Computed values

compound	symmetry	case	theory	remark	result
(110)-oriented α-ZrSi surface	-	film thickness 9.9 Å	r2SCAN+SOC	-	density of states within about 0.2 eV of the Fermi energy 0.398 states/eV per atom
Hf2TiN	Immm, No. 71	-	PBEsol	-	density of states within about 0.2 eV of the Fermi energy 0.610 states/eV per atom; mean Fermi velocity ⟨v_F⟩ 3.313 10⁵ m/s; Hill-averaged shear modulus G_H 85.17 GPa; aggregate Young's modulus Y (VRH) 218.0 GPa; Poisson's ratio ν_H in the Hill approximation 0.280; polycrystalline longitudinal sound velocity 5.046 km/s
CrAsTe	P2_13, No. 198	-	HSE06	-	maximum site-projected spin moment 3.154 μ_B
Ni2Ge3O8	C2/m	-	MACE-MPA-0 (machine-learned potential)	-	bulk modulus 137 GPa
(11-20)-oriented Y4Ag2InGa surface	R-3m, No. 166	film thickness 12.8 Å	HSE12	-	theoretical bandgap 0.00 eV
Sr3Ni	P6_322, No. 182	-	vdW-DF3-opt1	doubtful: the average over energy may be far from the value at the Fermi level itself, and can even change the other way	density of states within about 0.4 eV of the Fermi energy 0.646 states/eV per atom
(110)-oriented PtNiAl2 surface	Fm-3m, No. 225	film thickness 10.5 Å	MS0	-	density of states within about 0.2 eV of the Fermi energy 0.455 states/eV per atom
(100)-oriented Ca2GeP2 surface	Cmc2_1, No. 36	film thickness 7.6 Å	HSE06	-	E_vac − E_CBM 2.48 eV
Y2Mn2Ga2B	C2/m, No. 12	-	PBEsol	-	volume per atom 16.2 A^3/atom
SbTaO4	Pnna, No. 52	Mo at the Ta position (Mo_{Ta}), 1/8 substitution	r2SCAN	-	substitutional energy 3.89 eV
LiTl2TiCl6	R-3	-	HSE06	-	net magnetization 0.10 μB/atom
(100)-oriented Zr2PtSi2 surface	P4/mbm, No. 127	film thickness 12.7 Å	v2-sregTM	-	WF 3.63 eV
BaGa2Si2	Cmcm	(100) surface, 8.5 Å film	r2SCAN	-	density of states within about 0.2 eV of the Fermi energy 0.203 states/eV per atom
(001)-oriented LaIrGe surface	P2_13, No. 198	film thickness 9.7 Å	r2SCAN+D3(BJ)-ATM	-	density of states within about 0.2 eV of the Fermi energy 0.589 states/eV per atom
AlBP2	Pmn2_1, No. 31	-	PBEsol	-	formation energy per atom -0.28 eV per atom
(10-10)-oriented Ti3Al surface	P6_3/mmc, No. 194	film thickness 14.8 Å	PBEsol	-	surface energy σ 2.25 J m-2